Simulation summary

When the reaction Rh(CH2CHCH2)(CO)2* → Rh(CH2CHCH)(CO)2* + H* on Si-terminated MnP-type RhSi(011) (axes b < a < c) precovered with 3.8 CH2CHCH2 per nm² (1.58 nm² cell) is calculated with harmonic transition-state theory on optB88-vdW//rev-vdW-DF2 (remark: the same calculation in rev-vdW-DF2 missed its lab check on clean surfaces' barriers; the layer has a lower arrangement that the search missed; the barrier may be far too high, as the path may not begin at the reactant's lowest pose; the barrier may be too low, as DFT didn't follow the whole path; any barrier to entering the layer is left out; may be too fast, as any rise to the separated fragments isn't counted), the log10 of the unblocked reaction probability per gas-surface encounter at 300 °C (no blocking by the layer) is -3.6.
When a Nb_Al center in α-aluminum fluoride in #167 is calculated with r²SCAN with HSE06 band edges (remark: such peaks were too low in GaN), the PL band maximum ħω_max for radiative capture of a VBM hole in charge state 0 is 4.58 eV.
When F on O's site next to F on O's site in wurtzite BeO in P63mc (charge -2, atom: F with 2 Be at 1.52 to 1.68 Å, part of the defect) is calculated with r²SCAN ΔSCF (remark: such values missed their lab check, which had only other elements), the F 1s BE shift referenced to the fluorine-on-oxygen defect with charge +1 is -4.54 eV, the initial-state component of the F 1s XPS chemical shift, referenced to fluorine substituting for oxygen in the +1 charge state is -4.81 eV and the final-state relaxation contribution to the F 1s BE shift (reference: F on the O sublattice at charge +1) is 0.27 eV.
When the S_O–Ga_Si center in alpha-quartz silica (charge 0, spin 1/2, about C1 symmetry, nucleus: O with 2 Si at 1.59 to 1.62 Å, 3.02 Å from the atom with the most spin) is calculated with hybrid DFT (HSE06), the N_p↑ − N_p↓ in the atom's PAW sphere is 0.022 electrons.
We ran LAK on r²SCAN geometries on a Ga atom (bonded to 4 O; 2.65 Å from the defect) at an O vacancy (charge +2; the missing O was bonded to 1 In, 2 Ga and 1 Zn; nearest metals In at 2.3 Å, Zn at 2.4 Å, Ga at 2.6 Å, Ga at 2.7 Å and Ga at 3.1 Å) in amorphous multicomponent oxide with In, Ga and Zn cations in a mole ratio of 3:2:1 (remark: such values missed their lab check; a learned potential made the glass) and found that its ⁷¹Ga QCC (C_Q) is -21.4 MHz.
We ran r²SCAN+rVV10 on the band of the Si-H stretch of SiH2 bonded to Cl and Si (2 modes per cell) at the reacting site before the step SiH2Cl* → SiH* + HCl(g) (at two bonded surface atoms (Si-SiH2Cl and Si-H)) on (110)-oriented silicon with hydrogen surface termination outside the reaction site (1.3 nm² supercell) (remark: not checked against measurements) and found that its IR intensity per cell with the field normal to the surface is 3.7 km/mol.
We ran transition-state theory on r²SCAN+rVV10 on a single tungsten adatom on tantalum (110) subjected to 3% in-plane biaxial compression (remark: not checked against measurements) and found that its jump rate per path along the easiest diffusion direction at 25 °C is 1.0 s⁻¹, its jump rate per path along the easiest diffusion direction at 100 °C is 310 s⁻¹, its jump rate per path along the easiest diffusion direction at 250 °C is 200000 s⁻¹ and its jump rate per path along the easiest diffusion direction at 400 °C is 7.4e+06 s⁻¹.
When the gas-phase ligand exchange MoO2I2 + Al(N(CH3)2)3 → MoO2(N(CH3)2)I + Al(N(CH3)2)2I is calculated with r²SCAN-D4//ωB97X-D3(BJ) (remark: not checked against measurements), the enthalpy of the singlet transition state for step 1 of 2 relative to the separated reactants at 298 K is -37.3 kJ mol⁻¹.
When an F atom (bonded to W; one of 6 alike) of intact adsorbed WF6 on amorphous Si3N4 with 4.3 F and 4.3 NH per nm² (coverage 0.86 per nm²) is calculated with r²SCAN ΔSCF on r²SCAN+rVV10 geometries (remark: its lab check passed, but had no case like this; one small patch, and a learned potential made the glass; the surface is metastable, as it has a lower form; at best metastable, as a reacted form is lower; less sure, as electrons probably drifted into a level that the hole pulls down), the F 1s core-level binding energy (CLBE, from the surface's pre-adsorption vacuum level, aligned to one measured peak) is 690.42 eV.
When a bilayer of WSiGeN4 (N-Si-N-W-N-Ge-N from the bottom) midway between AbBcBbA BcCaCcB and AbBcBbA CaAbAaC stacking (sites lettered from the bottom, anions in capitals) is calculated with r²SCAN+rVV10 (remark: not checked against measurements), the ΔE w.r.t. AbBcBbA BcCaCcB stacking is 12.51 meV per unit cell, the interlayer gap Δz between the interfacial atomic planes is 3.014 angstrom and the electrostatic potential of the top vacuum region relative to the bottom one is -1013.6 mV.
We ran rev-vdW-DF2 on AlI3* on Al3Ti(110) (Al-terminated) with 6.4 I per nm² pre-adsorbed (1.4 nm² surface supercell) (remark: the layer rearranges into a higher form than its reference, and a lower one may exist; an adsorbed state may be short-lived; it may split as it lands; the layer has a lower arrangement that the search missed) and found that its adsorbate net charge from Bader charge analysis is -0.78 e, its change in work function due to adsorption is 0.10 eV and its highest harmonic vibrational frequency of the adsorbate is 286 1/cm.
We ran RPBE//rev-vdW-DF2 on the reaction HCN* → CH* + N* on Al/Co-terminated CoAl(110) precovered with 14.3 Al per nm² (0.91 nm² cell) and found that its forward activation barrier from the adsorbed reactant is 0.96 eV, its energy of the activated complex relative to the reactant in the gas phase is -0.03 eV and its change in apparent activation energy relative to the clean surface, both measured from the gas phase is -0.17 eV.